r²SCAN run on Zn2CdHgS3Se in Amm2, #38, (100) biaxial strain, ε = +2.25% finished: lowest ω_opt(Γ) (< 0 if imaginary) = 28.81 cm⁻¹
GGA-PBEsol run on GeMo2SiSb2 in P-4m2, #115 finished: lowest ω_opt(Γ) (< 0 if imaginary) = 105.6 cm⁻¹
GGA-PBEsol run on Cu2CaGeS4 in I-42m, #121 finished: lowest ω_opt(Γ) (< 0 if imaginary) = 54.96 cm⁻¹
GGA-PBEsol run on Ge7C3 in Imm2, #44 finished: lowest ω_opt(Γ) (< 0 if imaginary) = 56.65 cm⁻¹